Simulation summary

When a Pbcn HfO$_2$ (100) slab in vacuum (6 cation layers) (pristine surface, indexed using lattice parameters 4.9, 5.7 and 5.2 Å) is calculated with r²SCAN+rVV10 (remark: not checked against measurements), the mean bond length of O bound to 2 cations (at the surface) is 1.96 Å, the mean Bader charge of O bound to 2 cations (at the surface) is -1.22 e, the mean bond length of O bound to 3 cations (at the surface) is 2.07 Å and the mean Bader charge of O bound to 3 cations (at the surface) is -1.30 e.